Relaxed structures from a DFT study of the reaction O-H* + TaF5 → O-TaF4* + HF (first ligand exchange) on hydroxylated α-Al2O3(0001), with 15.3 bridging OH per nm²

They can include metastable forms, forms that only their symmetry keeps from distorting, and reference structures, such as a clean host or a free molecule. Many lattices were held, and may come from another functional. Learned potentials proposed many of the starting structures, and made any amorphous part.

A slab (49 Al, 4 F, 20 H, 84 O and 1 Ta atoms), relaxed in r2SCAN+rVV10 with the first 35 atoms held:
158
Lattice="12.5758 0 0 -6.2879 10.891 0 0 0 22.5" pbc="T T F"
Al 0.001 0 6
Al 8.085 1.556 6
Al 3.594 3.112 6
Al -0.897 4.668 6
Al 7.187 6.224 6
Al 2.696 7.78 6
Al -1.796 9.335 6
O 11.002 0.59 6.137
O 1.299 1.069 6.137
O 3.871 1.453 6.137
O 6.511 2.146 6.137
O 9.383 2.625 6.137
O -0.621 3.009 6.137
O 2.019 3.702 6.137
O 4.892 4.181 6.137
O 7.464 4.565 6.137
O -2.472 5.258 6.137
O 0.401 5.737 6.137
O 2.972 6.121 6.137
O 5.612 6.814 6.137
O -4.091 7.293 6.137
O -1.519 7.677 6.137
O 1.121 8.369 6.137
O 3.994 8.848 6.137
O 6.565 9.233 6.137
O -3.37 9.925 6.137
O -0.498 10.404 6.137
O 2.074 10.788 6.137
Al 5.39 1.038 7.002
Al 0.899 2.594 7.002
Al 8.984 4.149 7.002
Al 4.492 5.705 7.002
Al 0.001 7.261 7.002
Al -4.49 8.817 7.002
Al 3.594 10.373 7.002
Al 2.694 0.518 7.279
Al 10.779 2.074 7.281
Al 6.291 3.63 7.28
Al 1.796 5.187 7.274
Al -2.696 6.742 7.279
Al 5.393 8.299 7.279
Al 0.899 9.857 7.279
O 4.279 0.068 8.284
O 6.788 0.558 8.282
O 9.599 0.932 8.279
O -0.214 1.623 8.282
O 2.296 2.114 8.272
O 5.11 2.488 8.279
O 7.869 3.175 8.282
O 10.38 3.666 8.277
O 0.612 4.047 8.278
O 3.379 4.734 8.275
O 5.888 5.225 8.277
O 8.7 5.596 8.278
O -1.118 6.294 8.274
O 1.397 6.786 8.274
O 4.21 7.155 8.271
O 6.972 7.845 8.276
O -3.092 8.338 8.276
O -0.285 8.714 8.282
O 2.479 9.404 8.279
O 4.993 9.896 8.277
O -4.773 10.266 8.275
Al 3.597 3.106 9.136
Al 2.7 7.785 9.136
Al 8.089 1.555 9.158
Al -0.91 4.667 9.15
Al 7.191 6.222 9.154
Al -1.804 9.337 9.155
Al -6.282 10.887 9.157
Al 5.391 1.033 9.617
Al 0.889 2.579 9.604
Al 8.976 4.145 9.619
Al 4.507 5.706 9.597
Al -0.015 7.283 9.592
Al -4.492 8.816 9.61
Al 3.603 10.381 9.612
O 2.203 3.598 10.435
O 0.195 5.655 10.436
O 2.972 6.347 10.431
O 8.367 0.124 10.461
O 11.193 0.484 10.469
O 1.119 0.957 10.459
O 3.864 1.676 10.461
O 6.691 2.03 10.477
O 9.202 2.521 10.477
O -0.604 3.243 10.478
O 4.689 4.08 10.475
O 7.448 4.782 10.461
O -2.282 5.136 10.463
O 5.8 6.703 10.455
O 8.294 7.178 10.454
O -1.525 7.897 10.469
O 1.31 8.25 10.472
O 3.822 8.737 10.452
O 6.57 9.456 10.461
O -3.18 9.813 10.462
O -0.674 10.285 10.477
Al 1.772 5.204 11.229
Al 2.699 0.51 11.411
Al 10.794 2.079 11.42
Al 6.282 3.625 11.412
Al -2.72 6.722 11.38
Al 5.415 8.297 11.403
Al 0.922 9.854 11.381
Al 12.559 0.014 11.727
Al 8.068 1.577 11.731
Al 3.564 3.121 11.696
Al -0.891 4.69 11.738
Al 7.149 6.234 11.725
Al 2.741 7.808 11.702
Al -1.811 9.339 11.721
O 8.68 5.741 12.547
O 4.244 7.301 12.532
O 6.938 0.421 12.602
O 9.606 1.11 12.58
O -0.412 1.529 12.627
O 2.414 2.026 12.562
O 5.078 2.68 12.581
O 7.647 3.091 12.631
O -1.983 3.555 12.635
O 0.7 4.383 12.598
O 3.116 4.71 12.588
O 6.004 5.115 12.595
O -1.404 6.18 12.62
O 1.625 6.665 12.625
O 6.776 7.763 12.615
O -2.963 8.22 12.578
H 7.536 8.371 12.641
O -0.259 8.804 12.604
O 2.279 9.308 12.601
O 5.132 9.774 12.588
O -4.763 10.44 12.572
O -2.211 10.857 12.623
H 4.813 0.601 12.674
H 0.358 2.118 12.685
H 8.386 3.724 12.666
H 3.88 5.326 12.669
H 3.028 9.927 12.669
H 0.839 7.225 12.755
H -0.839 6.918 12.866
H 7.307 0.173 13.455
H 9.773 1.367 13.489
H 2.624 1.936 13.498
H 5.193 2.896 13.508
H -1.598 3.337 13.492
H 6.317 4.877 13.473
H 8.908 5.903 13.463
H 4.311 7.353 13.49
H -2.733 8.001 13.484
H -0.132 9.145 13.496
H 5.439 9.501 13.457
H -4.602 10.687 13.485
Ta 1.581 5.003 14.201
F 2.636 3.54 14.867
F 3.052 6.053 14.865
F 0.515 6.427 14.891
F 0.261 4.016 15.153

A slab (49 Al, 4 F, 20 H, 84 O and 1 Ta atoms), relaxed in r2SCAN+rVV10 with the first 35 atoms held:
158
Lattice="12.5758 0 0 -6.2879 10.891 0 0 0 22.5" pbc="T T F"
Al 0.001 0 6
Al 8.085 1.556 6
Al 3.594 3.112 6
Al -0.897 4.668 6
Al 7.187 6.224 6
Al 2.696 7.78 6
Al -1.796 9.335 6
O 11.002 0.59 6.137
O 1.299 1.069 6.137
O 3.871 1.453 6.137
O 6.511 2.146 6.137
O 9.383 2.625 6.137
O -0.621 3.009 6.137
O 2.019 3.702 6.137
O 4.892 4.181 6.137
O 7.464 4.565 6.137
O -2.472 5.258 6.137
O 0.401 5.737 6.137
O 2.972 6.121 6.137
O 5.612 6.814 6.137
O -4.091 7.293 6.137
O -1.519 7.677 6.137
O 1.121 8.369 6.137
O 3.994 8.848 6.137
O 6.565 9.233 6.137
O -3.37 9.925 6.137
O -0.498 10.404 6.137
O 2.074 10.789 6.137
Al 5.391 1.038 7.002
Al 0.899 2.594 7.002
Al 8.984 4.149 7.002
Al 4.492 5.705 7.002
Al 0.001 7.261 7.002
Al -4.49 8.817 7.002
Al 3.594 10.373 7.002
Al 2.695 0.517 7.279
Al 10.779 2.073 7.28
Al 6.291 3.63 7.281
Al 1.796 5.187 7.273
Al -2.696 6.744 7.278
Al 5.392 8.299 7.281
Al 0.898 9.857 7.279
O 4.277 0.07 8.281
O 6.789 0.562 8.28
O 9.6 0.933 8.28
O -0.214 1.619 8.281
O 2.296 2.112 8.272
O 5.11 2.49 8.28
O 7.871 3.178 8.284
O 10.381 3.669 8.278
O 0.613 4.042 8.273
O 3.379 4.733 8.276
O 5.89 5.225 8.28
O 8.702 5.597 8.281
O -1.12 6.294 8.271
O 1.397 6.786 8.272
O 4.21 7.155 8.273
O 6.973 7.843 8.28
O -3.094 8.339 8.276
O -0.287 8.714 8.279
O 2.478 9.405 8.279
O 4.991 9.892 8.278
O -4.774 10.264 8.277
Al 3.597 3.105 9.137
Al -0.905 4.669 9.138
Al 2.697 7.785 9.142
Al 8.089 1.556 9.159
Al 7.193 6.222 9.155
Al -1.805 9.34 9.155
Al 6.292 10.881 9.157
Al 5.392 1.038 9.616
Al 0.89 2.572 9.6
Al 8.98 4.149 9.62
Al 4.504 5.707 9.598
Al -0.019 7.284 9.594
Al -4.49 8.814 9.615
Al 3.596 10.375 9.614
O 2.204 3.592 10.434
O 0.194 5.636 10.413
O 2.969 6.345 10.432
O 8.365 0.128 10.462
O 11.19 0.474 10.468
O 1.117 0.952 10.46
O 3.865 1.68 10.461
O 6.693 2.039 10.476
O 9.206 2.524 10.478
O -0.61 3.228 10.467
O 4.689 4.083 10.479
O 7.457 4.787 10.469
O -2.28 5.14 10.478
O 5.799 6.702 10.46
O 8.304 7.18 10.469
O -1.528 7.901 10.463
O 1.305 8.253 10.465
O 3.809 8.733 10.459
O 6.564 9.448 10.465
O -3.181 9.812 10.465
O -0.677 10.295 10.465
Al 1.768 5.2 11.218
Al 2.7 0.507 11.408
Al 10.792 2.064 11.415
Al 6.285 3.631 11.415
Al -2.692 6.735 11.407
Al 5.393 8.286 11.406
Al 0.913 9.864 11.391
Al 12.557 0 11.724
Al 8.07 1.585 11.732
Al 3.566 3.123 11.697
Al -0.89 4.652 11.711
Al 7.161 6.24 11.721
Al 2.694 7.803 11.716
Al -1.795 9.345 11.723
O -1.274 6.203 12.545
O 4.206 7.289 12.544
O 6.938 0.449 12.601
O 9.608 1.108 12.579
O -0.41 1.517 12.625
O 2.417 2.025 12.567
O 5.079 2.69 12.583
O 7.653 3.101 12.634
O -1.972 3.539 12.648
O 0.697 4.333 12.577
O 3.109 4.713 12.596
O 6.016 5.123 12.598
O 8.695 5.766 12.585
O 1.553 6.636 12.591
H 0.66 7.042 12.616
O 6.764 7.759 12.623
O -2.94 8.223 12.598
H 7.505 8.389 12.644
O -0.244 8.867 12.567
O 2.275 9.314 12.61
O 5.126 9.765 12.592
O -4.765 10.433 12.575
O -2.217 10.864 12.621
H 4.813 0.6 12.674
H 0.364 2.102 12.679
H 8.393 3.731 12.679
H 3.858 5.347 12.672
H 3.035 9.92 12.665
H 7.293 0.186 13.455
H 9.773 1.364 13.488
H 2.652 1.91 13.494
H 5.196 2.9 13.512
H -1.552 3.283 13.478
H 6.328 4.876 13.472
H 8.788 6.028 13.502
H -1.202 6.282 13.5
H 4.276 7.381 13.498
H -2.685 8.076 13.511
H -0.085 9.105 13.483
H 5.436 9.498 13.462
H -4.61 10.695 13.484
Ta 1.551 4.966 14.176
F 0.318 6.308 14.81
F 2.672 3.573 14.875
F 2.905 6.127 14.882
F 0.271 3.91 15.119

A slab (49 Al, 4 F, 20 H, 84 O and 1 Ta atoms), relaxed in r2SCAN+rVV10 with the first 35 atoms held:
158
Lattice="12.5758 0 0 -6.2879 10.891 0 0 0 22.5" pbc="T T F"
Al 0.001 0 6
Al 8.085 1.556 6
Al 3.594 3.112 6
Al -0.897 4.668 6
Al 7.187 6.224 6
Al 2.696 7.78 6
Al -1.796 9.335 6
O 11.002 0.59 6.137
O 1.299 1.069 6.137
O 3.871 1.453 6.137
O 6.511 2.146 6.137
O 9.383 2.625 6.137
O -0.621 3.009 6.137
O 2.019 3.702 6.137
O 4.892 4.181 6.137
O 7.464 4.565 6.137
O -2.472 5.258 6.137
O 0.401 5.737 6.137
O 2.972 6.121 6.137
O 5.612 6.814 6.137
O -4.091 7.293 6.137
O -1.519 7.677 6.137
O 1.121 8.369 6.137
O 3.994 8.848 6.137
O 6.565 9.233 6.137
O -3.37 9.925 6.137
O -0.498 10.404 6.137
O 2.074 10.789 6.137
Al 5.391 1.038 7.002
Al 0.899 2.594 7.002
Al 8.984 4.149 7.002
Al 4.492 5.705 7.002
Al 0.001 7.261 7.002
Al -4.49 8.817 7.002
Al 3.594 10.373 7.002
Al 2.695 0.517 7.276
Al 10.778 2.075 7.28
Al 6.293 3.632 7.279
Al 1.795 5.19 7.276
Al -2.694 6.742 7.28
Al 5.391 8.298 7.279
Al 0.899 9.855 7.279
O 4.273 0.069 8.284
O 6.786 0.561 8.278
O 9.598 0.932 8.276
O -0.214 1.623 8.278
O 2.297 2.116 8.273
O 5.105 2.488 8.279
O 7.869 3.178 8.279
O 10.383 3.669 8.276
O 0.616 4.043 8.281
O 3.378 4.737 8.274
O 5.89 5.227 8.278
O 8.702 5.598 8.278
O -1.112 6.291 8.279
O 1.399 6.781 8.276
O 4.21 7.155 8.277
O 6.972 7.844 8.282
O -3.094 8.338 8.275
O -0.284 8.713 8.274
O 2.481 9.403 8.277
O 4.992 9.89 8.274
O -4.776 10.268 8.278
Al 3.592 3.119 9.121
Al 6.282 10.888 9.145
Al 8.088 1.557 9.155
Al -0.905 4.667 9.159
Al 7.194 6.218 9.16
Al 2.696 7.782 9.151
Al -1.794 9.33 9.151
Al 5.395 1.037 9.607
Al 0.892 2.601 9.601
Al 8.987 4.151 9.615
Al 4.503 5.717 9.605
Al -0.004 7.268 9.608
Al -4.499 8.802 9.606
Al 3.587 10.369 9.611
O 1.309 8.266 10.448
O 8.356 0.124 10.459
O 11.186 0.472 10.452
O 1.116 0.978 10.46
O 3.851 1.678 10.463
O 6.691 2.04 10.467
O 9.198 2.519 10.464
O -0.615 3.227 10.47
O 2.218 3.595 10.461
O 4.714 4.081 10.458
O 7.466 4.79 10.463
O -2.274 5.136 10.466
O 0.212 5.621 10.453
O 2.978 6.34 10.451
O 5.805 6.702 10.469
O 8.307 7.18 10.465
O -1.52 7.906 10.459
O 3.81 8.737 10.466
O 6.57 9.458 10.468
O -3.194 9.804 10.458
O -0.694 10.301 10.464
Al 2.681 0.488 11.326
Al 1.785 5.216 11.33
Al 10.77 2.07 11.395
Al 6.314 3.638 11.411
Al -2.674 6.731 11.394
Al 5.392 8.284 11.406
Al 0.897 9.854 11.392
Al 12.54 0.001 11.712
Al 8.062 1.575 11.725
Al 3.632 3.134 11.652
Al -0.88 4.668 11.748
Al 7.179 6.243 11.734
Al 2.674 7.806 11.723
Al -1.825 9.365 11.729
O 1.522 6.673 12.526
O 4.04 0.045 12.585
O 6.919 0.453 12.588
H 4.821 0.629 12.603
O 9.598 1.097 12.564
O -0.457 1.513 12.598
H 0.289 2.122 12.58
O 5.118 2.678 12.562
O 7.678 3.101 12.621
O -2.008 3.553 12.621
H 8.435 3.712 12.65
O 0.711 4.196 12.606
O 3.123 4.619 12.631
O 6.039 5.117 12.606
O 8.725 5.765 12.56
O -1.298 6.202 12.606
H -0.542 6.815 12.644
O 4.205 7.302 12.57
O 6.77 7.764 12.626
O -2.947 8.23 12.598
O -0.288 8.902 12.566
O 2.261 9.322 12.62
O 5.138 9.764 12.602
O -4.763 10.533 12.578
O 2.482 2.164 12.74
H 7.532 8.368 12.67
H 3.007 9.946 12.663
H 3.826 5.269 12.838
H 2.989 1.652 13.392
H 7.243 0.203 13.458
H 9.779 1.342 13.474
H 5.152 2.918 13.493
H -1.671 3.344 13.5
H 6.374 4.847 13.467
H 8.926 5.934 13.482
H 1.683 6.474 13.459
H 4.344 7.532 13.492
H -2.608 7.97 13.459
H -0.095 9.085 13.486
H 5.49 9.517 13.462
H -4.673 10.861 13.478
Ta 1.697 3.745 14.191
F 1.303 2.02 14.92
F 3.459 3.354 14.902
F 2.092 5.492 14.89
F 0.082 4.091 15.128

A slab (49 Al, 4 F, 20 H, 84 O and 1 Ta atoms), relaxed in r2SCAN+rVV10 with the first 35 atoms held:
158
Lattice="12.5758 0 0 -6.2879 10.891 0 0 0 22.5" pbc="T T F"
Al 0.001 0 6
Al 8.085 1.556 6
Al 3.594 3.112 6
Al -0.897 4.668 6
Al 7.187 6.224 6
Al 2.696 7.78 6
Al -1.796 9.335 6
O 11.002 0.59 6.137
O 1.299 1.069 6.137
O 3.871 1.453 6.137
O 6.511 2.146 6.137
O 9.383 2.625 6.137
O -0.621 3.009 6.137
O 2.019 3.702 6.137
O 4.892 4.181 6.137
O 7.464 4.565 6.137
O -2.472 5.258 6.137
O 0.401 5.737 6.137
O 2.972 6.121 6.137
O 5.612 6.814 6.137
O -4.091 7.293 6.137
O -1.519 7.677 6.137
O 1.121 8.369 6.137
O 3.994 8.848 6.137
O 6.565 9.233 6.137
O -3.37 9.925 6.137
O -0.498 10.404 6.137
O 2.074 10.789 6.137
Al 5.391 1.038 7.002
Al 0.899 2.594 7.002
Al 8.984 4.149 7.002
Al 4.492 5.705 7.002
Al 0.001 7.261 7.002
Al -4.491 8.817 7.002
Al 3.594 10.373 7.002
Al 2.695 0.517 7.279
Al 10.779 2.073 7.28
Al 6.291 3.63 7.28
Al 1.796 5.187 7.272
Al -2.696 6.744 7.278
Al 5.392 8.298 7.28
Al 0.899 9.857 7.279
O 4.277 0.07 8.281
O 6.789 0.562 8.28
O 9.6 0.933 8.279
O -0.214 1.619 8.28
O 2.296 2.112 8.272
O 5.11 2.49 8.279
O 7.871 3.178 8.283
O 10.381 3.669 8.278
O 0.613 4.042 8.273
O 3.379 4.732 8.276
O 5.89 5.224 8.28
O 8.702 5.597 8.281
O -1.12 6.293 8.271
O 1.397 6.786 8.271
O 4.21 7.154 8.273
O 6.973 7.843 8.28
O -3.094 8.339 8.276
O -0.287 8.714 8.279
O 2.478 9.404 8.279
O 4.991 9.892 8.278
O -4.774 10.264 8.276
Al 3.597 3.105 9.137
Al -0.905 4.668 9.138
Al 2.697 7.785 9.141
Al 8.089 1.556 9.159
Al 7.193 6.222 9.155
Al -1.804 9.34 9.155
Al 6.292 10.881 9.156
Al 5.392 1.038 9.616
Al 0.891 2.572 9.599
Al 8.981 4.149 9.62
Al 4.504 5.707 9.597
Al -0.018 7.283 9.594
Al -4.489 8.813 9.614
Al 3.596 10.375 9.613
O 2.204 3.593 10.435
O 0.195 5.636 10.413
O 2.969 6.345 10.432
O 8.365 0.128 10.461
O 11.191 0.474 10.467
O 1.118 0.952 10.46
O 3.865 1.68 10.461
O 6.693 2.039 10.476
O 9.206 2.524 10.477
O -0.61 3.228 10.467
O 4.689 4.084 10.479
O 7.458 4.787 10.468
O -2.28 5.141 10.478
O 5.8 6.701 10.46
O 8.304 7.18 10.469
O -1.528 7.901 10.462
O 1.306 8.253 10.465
O 3.81 8.733 10.459
O 6.565 9.448 10.464
O -3.181 9.812 10.465
O -0.677 10.295 10.464
Al 1.769 5.2 11.219
Al 2.7 0.507 11.407
Al 10.792 2.063 11.414
Al 6.285 3.631 11.415
Al -2.692 6.735 11.407
Al 5.393 8.286 11.405
Al 0.913 9.864 11.39
Al 12.557 0 11.724
Al 8.07 1.585 11.732
Al 3.566 3.123 11.697
Al -0.891 4.652 11.711
Al 7.162 6.24 11.721
Al 2.694 7.803 11.715
Al -1.796 9.345 11.723
O -1.275 6.203 12.545
O 4.207 7.289 12.543
O 6.937 0.449 12.601
O 9.607 1.107 12.577
O -0.41 1.516 12.624
O 2.417 2.025 12.567
O 5.08 2.69 12.583
O 7.653 3.101 12.634
O -1.973 3.538 12.646
O 0.696 4.334 12.58
O 3.109 4.713 12.597
O 6.017 5.123 12.597
O 8.695 5.765 12.585
O 1.554 6.636 12.59
H 0.661 7.043 12.615
O 6.764 7.759 12.623
O -2.94 8.222 12.598
H 7.506 8.389 12.643
O -0.244 8.867 12.567
O 2.276 9.315 12.609
O 5.126 9.764 12.591
O -4.764 10.432 12.574
O -2.217 10.865 12.621
H 4.814 0.6 12.673
H 0.364 2.102 12.676
H 8.393 3.732 12.679
H 3.859 5.348 12.671
H 3.036 9.922 12.663
H 7.291 0.184 13.455
H 9.773 1.363 13.486
H 2.653 1.909 13.493
H 5.197 2.9 13.512
H -1.555 3.281 13.477
H 6.331 4.874 13.471
H 8.788 6.027 13.502
H -1.194 6.286 13.499
H 4.279 7.386 13.497
H -2.682 8.072 13.51
H -0.085 9.106 13.483
H 5.436 9.496 13.46
H -4.608 10.694 13.483
Ta 1.551 4.967 14.178
F 0.316 6.311 14.806
F 2.674 3.574 14.874
F 2.904 6.129 14.887
F 0.276 3.914 15.131
